Calculated properties

At the binary-encounter-Bethe (BEB) theory on G0W0 levels//ωB97X-D3(BJ) level, gaseous Ni(NH2) (name: amidonickel) (remark: not checked against measurements) shows a total EI cross section (50 eV) of 7.16 Å², a total EI cross section (70 eV) of 7.74 Å², a total EI cross section (100 eV) of 7.90 Å², a total EI cross section (200 eV) of 7.05 Å², a total EI cross section (500 eV) of 4.74 Å² and a total EI cross section (1000 eV) of 3.07 Å². At the binary-encounter-Bethe (BEB) theory on G0W0 levels//ωB97X-D3(BJ) level, gaseous IrCp(CO)(SMe2) (name: carbonyl(cyclopentadienyl)(dimethyl sulfide)iridium) (remark: not checked against measurements) shows a total EI cross section (50 eV) of 33.0 Å², a total EI cross section (70 eV) of 34.4 Å², a total EI cross section (100 eV) of 33.1 Å², a total EI cross section (200 eV) of 26.0 Å², a total EI cross section (500 eV) of 15.2 Å² and a total EI cross section (1000 eV) of 9.19 Å². At the binary-encounter-Bethe (BEB) theory on G0W0 levels//ωB97X-D3(BJ) level, gaseous Mo(CO)(PH3) (name: carbonyl(phosphine)molybdenum) (remark: not checked against measurements; a ground state's spin is unsure) shows a total EI cross section (50 eV) of 16.9 Å², a total EI cross section (70 eV) of 17.1 Å², a total EI cross section (100 eV) of 16.3 Å², a total EI cross section (200 eV) of 12.6 Å², a total EI cross section (500 eV) of 7.24 Å² and a total EI cross section (1000 eV) of 4.36 Å². According to binary-encounter-Bethe (BEB) theory on G0W0 levels//ωB97X-D3(BJ), gaseous Ni(NMe2) (name: (dimethylamido)nickel) (remark: not checked against measurements) has a total EI cross section (50 eV) of 12.9 Å², a total EI cross section (70 eV) of 13.8 Å², a total EI cross section (100 eV) of 13.8 Å², a total EI cross section (200 eV) of 11.7 Å², a total EI cross section (500 eV) of 7.45 Å² and a total EI cross section (1000 eV) of 4.71 Å². At the binary-encounter-Bethe (BEB) theory on G0W0 levels//ωB97X-D3(BJ) level, gaseous SnEt2 (name: diethyltin) (remark: not checked against measurements) shows a total EI cross section (50 eV) of 17.2 Å², a total EI cross section (70 eV) of 17.5 Å², a total EI cross section (100 eV) of 16.5 Å², a total EI cross section (200 eV) of 12.5 Å², a total EI cross section (500 eV) of 7.06 Å² and a total EI cross section (1000 eV) of 4.21 Å². At the binary-encounter-Bethe (BEB) theory on Hartree-Fock orbitals with an ωB97M-V threshold level, gaseous Mo(CO)5(NMe3) (name: pentacarbonyl(trimethylamine)molybdenum) (remark: not checked against measurements) shows a total EI cross section (50 eV) of 25.4 Å², a total EI cross section (70 eV) of 27.9 Å², a total EI cross section (100 eV) of 28.1 Å², a total EI cross section (200 eV) of 23.4 Å², a total EI cross section (500 eV) of 14.3 Å² and a total EI cross section (1000 eV) of 8.80 Å². According to binary-encounter-Bethe (BEB) theory on G0W0 levels//ωB97X-D3(BJ), gaseous Ir(acac)(chd) (name: (acetylacetonato)(1,3-cyclohexadiene)iridium) (remark: not checked against measurements) has a total EI cross section (50 eV) of 38.8 Å², a total EI cross section (70 eV) of 40.8 Å², a total EI cross section (100 eV) of 39.6 Å², a total EI cross section (200 eV) of 31.5 Å², a total EI cross section (500 eV) of 18.5 Å² and a total EI cross section (1000 eV) of 11.2 Å². According to binary-encounter-Bethe (BEB) theory on Hartree-Fock orbitals with an ωB97M-V threshold, gaseous Cu(Me-amd)2 (name: bis(N,N'-dimethylacetamidinato)copper) (remark: not checked against measurements) has a total EI cross section (50 eV) of 28.4 Å², a total EI cross section (70 eV) of 30.6 Å², a total EI cross section (100 eV) of 30.4 Å², a total EI cross section (200 eV) of 24.9 Å², a total EI cross section (500 eV) of 15.2 Å² and a total EI cross section (1000 eV) of 9.35 Å².